Calculated properties

PdNb6Ta5 (Immm) by DFT (r2SCAN) → reflectance (450 nm) 53 %, reflectance (550 nm) 62 %, reflectance (633 nm) 64 %, reflectance (650 nm) 64 %